Relaxed structures from a DFT study of Ge on Zr's site next to Hf on Zr's site in ZrO2 (P21/c)

They can include metastable forms, forms that only their symmetry keeps from distorting, and reference structures, such as a clean host or a free molecule. Many lattices were held, and may come from another functional. Learned potentials proposed many of the starting structures, and made any amorphous part.

A supercell with the defect (1 Ge, 1 Hf, 96 O and 46 Zr atoms, charge -2), relaxed in r2SCAN:
144
Lattice="-4.2917 -10.4497 -5.2508 4.2917 -10.4497 5.2508 -11.1685 5.2249 5.2802" pbc="T T T"
Zr -3.4 -10.238 -3.747
O -4.989 -9.124 -2.683
O -4.51 -11.781 -2.451
O -4.483 -6.586 -2.508
O -2.625 -14.771 -1.822
O -7.79 -9.563 -1.809
O -2.613 -9.546 -1.839
O -2.642 -4.363 -1.816
Zr -6.065 -10.669 -1.496
Zr -6.055 -5.449 -1.529
Zr -3.828 -13.278 -1.097
Zr -8.974 -8.058 -1.086
Zr -3.825 -8.07 -1.097
O -2.089 -17.421 -0.81
O -7.267 -12.168 -0.78
O -2.115 -12.155 -0.789
O -12.389 -6.954 -0.786
O -7.249 -6.952 -0.795
O -2.105 -6.96 -0.797
O -5.393 -14.403 -0.115
O -0.249 -14.368 -0.125
O -10.535 -9.185 -0.1
O -5.404 -9.183 -0.085
O -0.234 -9.184 -0.119
O -10.512 -3.957 -0.103
O -5.404 -3.957 -0.113
O -0.244 -3.978 -0.119
O -0.127 -19.48 0.056
O -10.058 -6.499 0.144
O -4.913 -6.497 0.114
O -4.931 -11.723 0.151
O -3.061 -13.948 0.81
O -8.202 -8.728 0.82
O -3.065 -8.74 0.805
O -13.237 -3.597 0.794
O -8.199 -3.496 0.825
O -3.056 -3.523 0.806
Zr -1.303 -18.094 1.107
Zr -6.506 -12.853 1.121
Zr -1.339 -12.843 1.104
Zr -11.65 -7.62 1.121
Zr -6.486 -7.62 1.113
Zr -1.344 -7.617 1.102
Zr -11.64 -2.401 1.123
Zr -6.487 -2.384 1.119
Zr -1.316 -2.374 1.094
Zr -4.243 -15.459 1.535
Zr 0.912 -15.447 1.516
Zr -4.26 -10.236 1.545
Hf 0.87 -10.231 1.508
Zr -9.399 -5.005 1.543
Zr -4.249 -5.003 1.517
Zr 0.914 -4.996 1.512
Zr -4.243 0.222 1.53
Zr -9.411 -10.23 1.553
O -2.527 -16.544 1.825
O -2.552 -11.353 1.838
O -7.68 -6.114 1.83
O -2.536 -6.122 1.83
O -7.69 -0.883 1.838
O -2.539 -0.893 1.843
O -7.691 -11.345 1.851
O -12.818 -6.133 1.87
O -5.806 -14.325 2.523
O -0.675 -14.342 2.501
O -10.971 -9.089 2.537
O -5.827 -9.104 2.531
O -0.731 -9.113 2.473
O -10.958 -3.886 2.539
O -5.816 -3.882 2.508
O -0.664 -3.881 2.509
O -5.826 1.346 2.517
O -0.21 -11.797 2.728
O -5.339 -6.573 2.731
O -5.323 -17.019 2.764
O -5.356 -11.787 2.773
O -10.496 -11.724 2.791
O -10.479 -6.556 2.775
O -0.199 -6.57 2.75
O -10.494 -1.35 2.777
O -5.358 -1.34 2.76
O -8.6 -14.787 3.443
O -3.479 -14.78 3.446
O -3.491 -9.564 3.443
O 1.491 -9.635 3.423
O -8.623 -9.535 3.44
O -8.625 -4.326 3.445
O -3.483 -4.334 3.426
O -8.647 0.909 3.438
Zr -6.915 -15.895 3.746
Zr -1.76 -10.663 3.73
Zr -12.073 -5.446 3.746
Zr -6.907 -5.443 3.736
Zr -1.767 -5.44 3.733
Zr -6.939 -0.207 3.744
Zr -12.07 -10.663 3.768
Zr -6.927 -10.671 3.761
Zr -12.071 -0.226 3.758
Zr -9.844 -13.315 4.178
Zr -4.674 -13.275 4.165
Zr 0.474 -13.288 4.155
Zr 0.467 -8.051 4.154
Zr -9.825 -8.047 4.177
Zr -4.684 -8.05 4.16
Zr -9.827 -2.837 4.18
Zr -4.683 -2.84 4.166
Zr -9.878 2.451 4.161
O -2.955 -6.951 4.448
O -8.121 -12.158 4.481
O -2.959 -12.164 4.464
O 2.165 -12.22 4.467
O -8.114 -6.931 4.473
O -8.12 -1.715 4.466
O -1.106 -9.176 5.137
O -6.256 -3.953 5.123
O -6.25 -9.173 5.159
O -5.769 -6.479 5.32
O -10.932 -11.66 5.393
O -5.77 -11.714 5.394
O -0.627 -11.717 5.377
O -10.941 -6.484 5.396
O -0.627 -6.489 5.379
O -10.929 -1.282 5.403
O -5.776 -1.27 5.393
O -10.805 3.816 5.561
O -3.896 -3.523 6.041
O -9.058 -8.75 6.066
O -3.914 -8.722 6.062
O 1.231 -8.718 6.068
O -9.068 -3.524 6.096
O -9.022 1.667 6.062
Zr -7.327 -7.597 6.385
Zr -2.2 -7.61 6.369
Zr -7.338 -2.383 6.388
Zr -5.122 -10.213 6.807
Zr -5.135 -5.018 6.815
O -8.56 -11.373 7.11
O -8.61 -6.16 7.085
O -3.338 -6.085 7.072
O -8.554 -0.902 7.119
O -6.534 -3.744 7.708
O -6.737 -9.15 7.786
O -6.029 -6.696 7.855
Ge -8.072 -5.479 8.925
